Simulation summary

compound; space group; system; functional; remark; result
H atom adsorbed on the clean Cu(100) surface; -; adsorbate density 0.99 nm^-2; rev-vdW-DF2; -; length of the shortest adsorbate-to-surface H-Cu bond 1.89 Å
N_O in amorphous In-Ga oxide (In:Ga = 2:1); -; site: O, original bonds: O–Ga 1.86 Å, O–Ga 1.94 Å, O–In 2.26 Å; hybrid DFT (HSE06); "a learned potential made the glass; not checked against measurements, and a related check on crystals missed; the RPA puts such levels lower in energy; one site in one model"; transition level ε(+1/-1) measured down from the CBM 0.49 eV
rutile GeO2; P42/mnm; interstitial Na; DD-RSH-CAM + a hydrogenic model with r2SCAN's band mass; "a lower state may be missing; the host's gap may be too wide; this method missed its lab check"; "transition level ε(+1/0) measured from the VBM 5.21 eV; transition level ε(+1/0) measured down from the CBM 0.02 eV"
gaseous i-C3F7CN; -; name: heptafluoroisobutyronitrile; r2SCAN-D4//ωB97X-D3(BJ); "not checked against measurements; DFT may falsely share the charge between the ion's pieces"; adiabatic ionization energy (the cation is much stretched) 11.82 eV
RuAl; #221; under [221] uniaxial tensile stress; DFT (r2SCAN); "run without spin, though a magnetic state lies lower at the highest stress; past the first instability in r2SCAN"; "volume change at 15% tensile strain 7.3 %; volume change at 17.5% tensile strain 8.3 %; volume change at 20% tensile strain 9.3 %; volume change at 22.5% tensile strain 10.2 %"
amorphous Al2O3 with 7.2 OH per nm²; -; reaction Ta(NMe2)5 → Ta(NMe2)4* + NMe2* (Ta(NMe2)5 = pentakis(dimethylamido)tantalum), 1.11 nm² cell, gas at 10 Pa; transition-state theory on HSE06-D3(BJ)//r2SCAN+rVV10; "r2SCAN+rVV10 missed its lab check on sticking probabilities; a higher saddle may lie on the way; a lower path may exist; crowded by its periodic images; includes a rearrangement of the surface; one patch of a glass that a learned potential made; other bonds change too; the slab has a lower form; with estimated vibrations"; log10 k_fwd (k_fwd in s⁻¹, adsorbed reactant) at 250 °C -14.0
bare Co(0001); -; "tetrakis(dimethylamido)hafnium adsorbed on a full inhibitor layer of 3-hexyne (bound by hexyne → C6H9* + ½ H2; 3.4 per nm²), 1.47 nm² cell, gas at 10 Pa"; transition-state theory on optB88-vdW//r2SCAN+rVV10; "not checked against measurements; with estimated vibrations"; base-10 logarithm of the equilibrium fractional coverage of the intact adsorbate at 250 °C, without reactions -6.8
RhO(g) + e⁻ → Rh(g) + O⁻(g); -; -; ωB97M-V//ωB97X-D3(BJ); "not checked against measurements; a ground state's spin is unsure; an atom's spin-orbit lowering may be too small"; thermodynamic threshold (T = 0 K) 2.58 eV
aqueous cleavage of the Si-O bond of SiF2-O in the ring SiF2O(SiH2O)2 (a cluster model of strained SiO2) by water (helped by H3PO4); -; 3 additional explicit water molecules, 1 M etchant, associative mechanism; ωB97M-V/SMD//B3LYP-D4; this method missed its lab check; "Gibbs free energy barrier at 25 °C (largest rise from the reactants or any preceding minimum) 49.9 kJ/mol; log10 of the pseudo-first-order Eyring rate constant per bond in s⁻¹ at 25 °C and 1 mol/L etchant 4.0; decimal logarithm of the second-order Eyring rate coefficient per bond in dm³ mol⁻¹ s⁻¹ at 25 °C and infinite dilution 4.0"
pristine W(110); -; "C atom (in C6H15NSi; bonded to H, N and 2 C; one of 2 alike) of reacted SiH3(NiPr2) (split into C6H16NSi (on W) and H (on W)), 0.88 nm⁻² coverage"; r2SCAN on r2SCAN+rVV10 geometries; other products may be lower; "Bader charge on C in the ground state 0.34 e; C Bader charge (core-hole state, incl. hole charge) -0.71 e; adsorbate Bader electron gain in the core-hole state (overstates charge transfer) 0.61"
hafnium-doped SnO2 (space group P42/mnm) with 4.17% of the tin substituted (1.1×10²¹ dopant atoms/cm³); -; periodic dopants in the neutral charge state, lattice vectors of the r2SCAN-relaxed undoped host, spin-orbit effects omitted; HSE06 on r2SCAN geometries; this method missed its lab check; computed doping-induced band gap change between the host-like band edges 0.155 eV
CH3NHCH2CH2N(CH3)CH3 adsorbed on Si-terminated CoSi2(111); -; -; optB88-vdW//rev-vdW-DF2; the same calculation in rev-vdW-DF2 missed its lab check; "adsorption energy ΔE_ads (exothermic negative) -1.79 eV; formation energy relative to CH4(g), NH3(g) and H2(g) 3.17 eV"